1. α-Al2O3, substitutional Se on the O site (Se(O)), neutral: HSE06 (partly with r2SCAN force constants) + T-matrix (remark: not checked against measurements) lowest resonant phonon-scattering frequency, sharp or broad, from the scattering phase shifts 4.0 THz
2. wurtzite BeO (P63mc), substitutional As on the O site (As(O)), charge -1: r2SCAN + T-matrix (remark: not checked against measurements; the defect's scattering is probably a little low; a charged defect's resonance can depend on the cell's size; the change in the bonds probably reaches beyond the atoms calculated) lowest resonant phonon-scattering frequency, sharp or broad, from the scattering phase shifts 5.4 THz
3. AlN, substitutional Fe on the Al site (Fe(Al)), neutral, 5 unpaired electrons: r2SCAN + T-matrix (remark: not checked against measurements; leaves out scattering by the defect's spin or reorientation) lowest resonant phonon-scattering frequency, sharp or broad, from the scattering phase shifts 6.1 THz
4. ZnO, substitutional Pt on the Zn site (Pt(Zn)), charge -1, 1 unpaired electron, Pt relaxed off the site: PBEsol (partly with r2SCAN force constants) + T-matrix (remark: not checked against measurements; the defect's scattering is probably a little low; a charged defect's resonance can depend on the cell's size; leaves out scattering by the defect's spin or reorientation) lowest resonant phonon-scattering frequency, sharp or broad, from the scattering phase shifts 1.0 THz
5. cubic BAs (F-43m), substitutional La on the B site (La(B)), neutral, La relaxed off the site: r2SCAN + T-matrix (remark: not checked against measurements; rough, as an atom is too loosely held to be harmonic; its structure depends on the supercell's size) lowest resonant phonon-scattering frequency, sharp or broad, from the scattering phase shifts 1.1 THz
6. β-Si3N4 (P63/m), substitutional H on the N site (H(N)), 2c (on the threefold axis) N site, charge +2: HSE06 (partly with r2SCAN force constants) + T-matrix (remark: not checked against measurements; the defect's scattering is probably a little low; a charged defect's resonance can depend on the cell's size; this method makes the pure crystal's conductivity far too high; rough, as a distortion around the defect is nearly unstable) lowest resonant phonon-scattering frequency, sharp or broad, from the scattering phase shifts 3.7 THz
7. Ge, Rh at a substitutional site (Rh(Ge)), charge -1: HSE06 (partly with r2SCAN force constants) + T-matrix (remark: not checked against measurements; rough, as its electronic state depends on the k-points; rough, as an atom is too loosely held to be harmonic; the force constants are rough) lowest resonant phonon-scattering frequency, sharp or broad, from the scattering phase shifts 0.71 THz
8. 4H-SiC (P63mc), substitutional Ti on the C site (Ti(C)), 4H polytype, hexagonal (h) C site, charge +2, Ti relaxed off the site, like an interstitial beside a vacancy: r2SCAN + T-matrix (remark: not checked against measurements; the defect's scattering is probably a little low; a charged defect's resonance can depend on the cell's size) lowest resonant phonon-scattering frequency, sharp or broad, from the scattering phase shifts 5.0 THz
9. monoclinic HfO2 (P21/c), substitutional Si on the Hf site (Si(Hf)), neutral, Si relaxed off the site: HSE06 (partly with r2SCAN force constants) + T-matrix (remark: not checked against measurements; the host's anharmonic force constants fit less well than usual) lowest resonant phonon-scattering frequency, sharp or broad, from the scattering phase shifts 4.4 THz
10. GaSb, H in an interstitial position (H(i)), charge -1: PBEsol (partly with r2SCAN force constants) + T-matrix (remark: not checked against measurements; the defect's scattering is probably a little low; a charged defect's resonance can depend on the cell's size; from a small supercell, whose images affect the defect strongly; the host's gap nearly or wholly closes in this functional) lowest resonant phonon-scattering frequency, sharp or broad, from the scattering phase shifts 1.5 THz
11. ZnInGaO4 (R3m), substitutional Fe on the Zn site (Fe(Zn)), ordered model, charge +1, 5 unpaired electrons: r2SCAN + T-matrix (remark: not checked against measurements; the defect's scattering is probably a little low; a charged defect's resonance can depend on the cell's size; leaves out scattering by the defect's spin or reorientation; the real, disordered material conducts heat much less well) lowest resonant phonon-scattering frequency, sharp or broad, from the scattering phase shifts 5.4 THz
12. AlSb, Zn in an interstitial position (Zn(i)), neutral: r2SCAN + T-matrix (remark: not checked against measurements) lowest resonant phonon-scattering frequency, sharp or broad, from the scattering phase shifts 3.3 THz
13. bixbyite In2O3 (Ia-3), P on In's site, C2-symmetric In site, charge +2: HSE06 (partly with r2SCAN force constants) + T-matrix (remark: not checked against measurements; the defect's scattering is probably a little low; a charged defect's resonance can depend on the cell's size) lowest resonant phonon-scattering frequency, sharp or broad, from the scattering phase shifts 2.2 THz
14. zinc-blende GeSi (F-43m), In on Ge's site, ordered model, charge -1: HSE06 (partly with r2SCAN force constants) + T-matrix (remark: not checked against measurements; the real, disordered material conducts heat much less well) lowest resonant phonon-scattering frequency, sharp or broad, from the scattering phase shifts 2.4 THz
15. zinc-blende InAs (F-43m), La on In's site, neutral: HSE06 (partly with r2SCAN force constants) + T-matrix (remark: not checked against measurements; from a small supercell, whose images affect the defect strongly) lowest resonant phonon-scattering frequency, sharp or broad, from the scattering phase shifts 1.1 THz
16. C (Fd-3m), V on C's site, charge +1, V relaxed off the site: PBEsol (partly with r2SCAN force constants) + T-matrix (remark: not checked against measurements; from a small supercell, whose images affect the defect strongly) lowest resonant phonon-scattering frequency, sharp or broad, from the scattering phase shifts 9.1 THz
17. tetragonal rutile SnO2, substitutional Sb on the Sn site (Sb(Sn)), charge +1: HSE06 (partly with r2SCAN force constants) + T-matrix (remark: not checked against measurements; the defect's scattering is probably a little low; a charged defect's resonance can depend on the cell's size) lowest resonant phonon-scattering frequency, sharp or broad, from the scattering phase shifts 7.9 THz
18. MgO, H in an interstitial position (H(i)), charge -1: PBEsol (partly with r2SCAN force constants) + T-matrix (remark: not checked against measurements; the defect's scattering is probably a little low; a charged defect's resonance can depend on the cell's size) lowest resonant phonon-scattering frequency, sharp or broad, from the scattering phase shifts 6.4 THz
19. GaAs, substitutional Cd on the Ga site (Cd(Ga)), charge -1: HSE06 (partly with r2SCAN force constants) + T-matrix (remark: not checked against measurements; the defect's scattering is probably a little low; a charged defect's resonance can depend on the cell's size) lowest resonant phonon-scattering frequency, sharp or broad, from the scattering phase shifts 1.8 THz
20. Si, Fe in an interstitial position (Fe(i)), neutral, 2 unpaired electrons: PBEsol (partly with r2SCAN force constants) + T-matrix (remark: not checked against measurements; leaves out scattering by the defect's spin or reorientation; from a small supercell, whose images affect the defect strongly) lowest resonant phonon-scattering frequency, sharp or broad, from the scattering phase shifts 5.3 THz
21. ZnSe, substitutional Sb on the Zn site (Sb(Zn)), charge +1: PBEsol (partly with r2SCAN force constants) + T-matrix (remark: not checked against measurements; the defect's scattering is probably a little low; a charged defect's resonance can depend on the cell's size; from a small supercell, whose images affect the defect strongly) lowest resonant phonon-scattering frequency, sharp or broad, from the scattering phase shifts 1.1 THz
22. beta-Ga2O3, substitutional Ni on the Ga site (Ni(Ga)), octahedral Ga site, charge +1: PBEsol (partly with r2SCAN force constants) + T-matrix (remark: not checked against measurements; the defect's scattering is probably a little low; a charged defect's resonance can depend on the cell's size; the change in the bonds probably reaches beyond the atoms calculated) lowest resonant phonon-scattering frequency, sharp or broad, from the scattering phase shifts 4.9 THz
23. zinc-blende BP (F-43m), substitutional Mo on the B site (Mo(B)), charge +1, 2 unpaired electrons: PBEsol (partly with r2SCAN force constants) + T-matrix (remark: not checked against measurements; leaves out scattering by the defect's spin or reorientation; from a small supercell, whose images affect the defect strongly) lowest resonant phonon-scattering frequency, sharp or broad, from the scattering phase shifts 2.8 THz
24. AlAs, As vacancy, charge +1: r2SCAN + T-matrix (remark: not checked against measurements; the defect's scattering is probably a little low; a charged defect's resonance can depend on the cell's size; a lower structure may have been missed; this charge state may not be the stable one; rough, as an atom is too loosely held to be harmonic) lowest resonant phonon-scattering frequency, sharp or broad, from the scattering phase shifts 1.4 THz